First-principles data

Within DFT (r2SCAN), an O atom (bonded to 2 Ga and 1 Zn; 2.30 Å from the defect) at an O vacancy holding one H (charge +1; as H on metal; the missing O was bonded to 2 Ga and 1 Zn; nearest metals Ga at 1.7 Å, Zn at 1.8 Å, Ga at 2.1 Å, Zn at 3.6 Å and In at 3.6 Å) in amorphous InGaZnO4 (cooled at 3 K/ps) (remark: not checked against measurements; a learned potential made the glass; includes a lasting rearrangement of the glass; without the cell's charged background, about 0.2 eV higher per unit of positive charge; with the core hole its sign may differ) is found to have a ΔEB(O 1s, initial state) with respect to the pristine-film O average of 0.10 eV and an O 1s binding energy shift without final-state effects, relative to the same atom in the absence of the defect of 0.67 eV.